{"formula": "short-circuited TaC(111)/Pca2_1-HfO2(001)/TaC(111) heterostructure with each electrode terminated by its Ta plane", "case": "8 cation planes thick, rock-salt TaC strained to fit the film, abrupt single-domain model, polarization counted from cubic fluorite, at the interface that the polarization points away from", "xc": "r²SCAN+rVV10", "remark": "not checked against measurements", "number of contacts from film O to electrode Ta, normalized by interface area [per nm²]": 22.9, "length of the shortest contact between oxygen in the film and tantalum in the electrode [Å]": 2.10, "⟨d⟩ of O(film)–Ta(electrode) contacts [Å]": 2.23, "number of contacts from film Hf to electrode Ta, normalized by interface area [per nm²]": 25.5, "length of the shortest contact between hafnium in the film and tantalum in the electrode [Å]": 3.01, "⟨d⟩ of Hf(film)–Ta(electrode) contacts [Å]": 3.51}
{"formula": "a shorted capacitor of wurtzite ZnO (0001) between Ta-ended TaN(111) electrodes", "case": "8 cation planes thick, rock-salt TaN strained to fit the film, single domain, at the interface that the polarization points away from", "xc": "r²SCAN+rVV10", "remark": "not checked against measurements; an interface reacted", "number of contacts from film O to electrode Ta, normalized by interface area [per nm²]": 33.3, "length of the shortest contact between oxygen in the film and tantalum in the electrode [Å]": 2.14, "⟨d⟩ of O(film)–Ta(electrode) contacts [Å]": 2.15}
{"formula": "short-circuited TaN(111)/Pca2_1-Hf0.5Zr0.5O2(001)/TaN(111) heterostructure with each electrode terminated by its Ta plane", "case": "8 cation planes thick, ordered alloy, rock-salt TaN strained to fit the film, abrupt single-domain model, polarization counted from cubic fluorite, at the interface that the polarization points away from", "xc": "r²SCAN+rVV10", "remark": "not checked against measurements; an electrode reconstructed", "number of contacts from film O to electrode Ta, normalized by interface area [per nm²]": 22.7, "length of the shortest contact between oxygen in the film and tantalum in the electrode [Å]": 2.12, "⟨d⟩ of O(film)–Ta(electrode) contacts [Å]": 2.19, "number of contacts from film Hf to electrode Ta, normalized by interface area [per nm²]": 12.6, "length of the shortest contact between hafnium in the film and tantalum in the electrode [Å]": 2.94, "⟨d⟩ of Hf(film)–Ta(electrode) contacts [Å]": 3.47}
{"formula": "short-circuited TaC(111)/Pca2_1-Hf0.5Zr0.5O2(001)/TaC(111) heterostructure with each electrode terminated by its Ta plane", "case": "8 cation planes thick, ordered alloy, rock-salt TaC strained to fit the film, abrupt single-domain model, polarization counted from cubic fluorite, at the interface that the polarization points toward", "xc": "r²SCAN+rVV10", "remark": "not checked against measurements", "number of contacts from film O to electrode Ta, normalized by interface area [per nm²]": 10.1, "length of the shortest contact between oxygen in the film and tantalum in the electrode [Å]": 2.09, "⟨d⟩ of O(film)–Ta(electrode) contacts [Å]": 2.21, "number of contacts from film Hf to electrode Ta, normalized by interface area [per nm²]": 15.1, "length of the shortest contact between hafnium in the film and tantalum in the electrode [Å]": 2.93, "⟨d⟩ of Hf(film)–Ta(electrode) contacts [Å]": 3.41}
{"formula": "shorted TaN/HfO2/TaN ferroelectric capacitor (Pca21 film, all layers (001)-oriented)", "case": "8 cation planes thick, rock-salt TaN strained to fit the film, abrupt single-domain model, polarization counted from cubic fluorite, at the interface that the polarization points toward", "xc": "r²SCAN+rVV10", "remark": "not checked against measurements; the electrode is strained by up to 6.4%; an electrode reconstructed; the film reconstructed here", "number of contacts from film O to electrode Ta, normalized by interface area [per nm²]": 7.6, "length of the shortest contact between oxygen in the film and tantalum in the electrode [Å]": 2.03, "⟨d⟩ of O(film)–Ta(electrode) contacts [Å]": 2.07, "number of contacts from film Hf to electrode N, normalized by interface area [per nm²]": 7.6, "length of the shortest contact between hafnium in the film and nitrogen in the electrode [Å]": 2.13, "⟨d⟩ of Hf(film)–N(electrode) contacts [Å]": 2.25}